Calculated properties

[B3LYP-D4/C-PCM] the first transition state in the aqueous cleavage of the Si-N bond of Si(NH2)3-N(SiH3)2 (a cluster model of silicon nitride) by F⁻ with NH4⁺, 3 further explicit waters, etchant at 1 mol/L, its parts already together, associative path; at this point: Si-O forms and H transfer: Si-N distance (bond to the leaving group) = 1.727 Å, magnitude of the imaginary frequency = 72 cm-1, Si-O distance (forming bond) = 2.582 Å, angle between the forming bond and the bond to the leaving group = 84 degrees
[B3LYP-D4/C-PCM] first intermediate in the aqueous cleavage of the Si-N bond of Si(NHSiH3)2F-NHSiH3 (a cluster model of silicon nitride) by HO2⁻ (keeping its O-O bond), 3 further explicit waters, etchant at 1 mol/L, associative path; at this point: adduct: Si-N distance (bond to the leaving group) = 1.768 Å, Si-O distance (new bond) = 1.820 Å, angle between the new bond and the bond to the leaving group = 94 degrees